Computed values

Compound	Functional	Nearest-neighbor distance from adsorbate Ru to surface Ru [Å]
atomic Ru adsorbed on Ru(10-15)	rev-vdW-DF2	2.48